Calculated properties

HSE06 run on OPb (P63mc, #186) finished: calculated maximum gap around the Fermi energy = 2.381 eV, calculated electronic gap between occupied and empty levels = 2.381 eV [expt.: OPb (litharge (α, tetragonal), P4/nmm): band gap = 1.9 eV]
SevenNet-0 (machine-learned potential) run on MgRh2Zn3 (P21/m, #11) finished: bulk modulus B0 = 120 GPa
r²SCAN run on PtRh2S4 (I41/amd), neutral S vacancy, 28-atom cell, from the pure elements finished: formation enthalpy = 2.44 eV
N12 run on NiGe4 (P4/nbm) (remark: doubtful: it includes the strain energy of another functional's geometry) finished: E_f = -0.14 eV per atom
PET-OMat-S (machine-learned potential) run on PtCd3Ag (Cm) finished: E_f = -0.16 eV per atom
r²SCAN run on Mg2RhBiO6 (R3), neutral Bi interstitial, 40-atom cell, from the pure elements finished: formation enthalpy = 2.13 eV
MS-B86bl run on CaZn5Zr4(110) slab (P4/mmm, #123), t_film = 9.5 Å finished: E_vac − EF = 3.66 eV
PET-OMat-S (machine-learned potential) run on Cl6LaRb3 (R-3, #148), Ba_La, sublattice concentration 1/4 finished: ΔE_sub = 2.05 eV
PBEsol+U run on ringwoodite (Mg2O4Si), As_Si, sublattice concentration 1/8 finished: net magnetic moment of the simulation cell (spin only) = 0.999 μB, highest spin magnetic moment among all atomic sites = 0.205 μB
HSE06 run on Au6Cu7Mg (Amm2, #38) (remark: doubtful: it includes the strain energy of another functional's geometry) finished: alloy formation enthalpy from the I4/mmm parent compounds Au3Mg4 and Au3Cu4 = -3.930 meV atom⁻¹
r²SCAN run on Cd2Zn5HgS2Te6 (Amm2) finished: alloy formation enthalpy from the Pmm2 parent compounds CdHg3STe3 and CdZn3STe3 = 2.789 meV atom⁻¹
r²SCAN run on Sn2Pt2S7Te (Cm), neutral Te-on-Sn antisite (next to 5 S and 1 Te), 24-atom cell finished: mean outward displacement of first-shell atoms from the defect site = 0.083 angstrom, maximum change in position of a host atom = 0.165 angstrom
HSE06 run on BaPdRhSb2 (P4/nmm, #129) (remark: doubtful: it includes the strain energy of another functional's geometry) finished: E_f = -0.94 eV per atom
HISS run on BaCuPS4(100) slab (I-4, #82), t_film = 6.8 Å finished: E_vac − E_VBM = 6.39 eV
HISS run on HfPt3Se8, sheet finished: E_vac − E_VBM = 5.99 eV
vdW-DF-cx run on Co2Cu3Ni(11-20) slab (P3m1, #156), t_film = 6.2 Å finished: net magnetic moment μ = 0.66 μB/atom
HSE06 run on CsPSSe2 (Immm), (110) surface, 22.7 Å film finished: specific surface energy = 0.05 J/m^2
PBEsol run on AlGa2Sr2 (C2/m, #12) finished: lattice parameter along the a axis = 11.38 angstrom, unit-cell parameter b = 4.592 angstrom, c-axis lattice parameter = 11.35 angstrom, theoretical density = 4.377 g/cc, mean nearest-neighbor separation = 2.913 angstrom, β (conventional cell) = 119.1 °
r²SCAN run on CoFe4Ga (P4/mmm, #123), Sn_Ga, sublattice concentration 1/4 finished: electronic density of states near the Fermi level (within about 0.4 eV) = 0.587 states/eV per atom, spin polarization P close to the Fermi level = -48.04 %, net magnetic moment of the simulation cell (spin only) = 49.05 μB, highest spin magnetic moment among all atomic sites = 2.936 μB
r²SCAN run on IrNi3Si4 (R3, #146), Co_Ni, sublattice concentration 1/12 finished: electronic density of states near the Fermi level (within about 0.4 eV) = 0.266 states/eV per atom
HSE06 run on CaGeSr(100) slab (P4/nmm, #129), t_film = 17.1 Å finished: calculated min. direct gap = 0.626 eV
r²SCAN run on Sc2Ni2GaSi (C2/m) finished: mean atomic volume = 14.5 A^3/atom
LDA run on F4Pd, Pt_Pd in a sheet, sublattice concentration 1/4 finished: E_vac − EF = 9.30 eV
sX-LDA run on ClHORb2(010) slab (P21/m, #11), t_film = 8.8 Å finished: EA = 1.64 eV
TM run on Mg15Si (P-6m2), neutral N interstitial, 48-atom cell, Si-rich (remark: doubtful: it includes the strain energy of another functional's geometry) finished: formation enthalpy = -1.36 eV
HSE06 run on AlGaIn4N6 (R3, #146), Pb_In (site 2 of 2), sublattice concentration 1/8 (remark: doubtful: the moment doesn't fit the electron count, so bands are partly filled on this k-mesh) finished: calculated maximum gap around the Fermi energy = 0.351 eV, calculated electronic gap between occupied and empty levels = 0.000 eV, net magnetic moment of the simulation cell (spin only) = 0.750 μB, highest spin magnetic moment among all atomic sites = 0.140 μB
PBEsol run on Br5InNa4(100) slab (I4/m, #87), t_film = 19.2 Å finished: EA = 1.93 eV
PET-OMat-S (machine-learned potential) run on BaRhIrSn2 (I-4m2), (100) surface, 8.9 Å film finished: specific surface energy = 0.78 J/m^2
PBEsol run on As4Ca5P4(010) slab (C2/m, #12), t_film = 18.1 Å finished: specific surface energy = 0.64 J/m^2
r²SCAN run on normal spinel Al2NiO4 finished: E_f = -2.57 eV per atom [expt.: formation enthalpy = -459.25 kcal/mol (298 K)]
r²SCAN run on FeNb4Ta3 (P4/mmm, #123), neutral v_Nb (8-fold site), 32-atom supercell finished: mean outward displacement of first-shell atoms from the defect site = -0.037 angstrom, maximum change in position of a host atom = 0.051 angstrom
optB86b-vdW run on Nb4Ru5Zn (P4/mmm, #123), neutral Nb_Ru (next to 8 Nb and 6 Ru), 40 atoms per supercell, pure elements as reference (remark: doubtful: it includes the strain energy of another functional's geometry) finished: formation enthalpy = -0.37 eV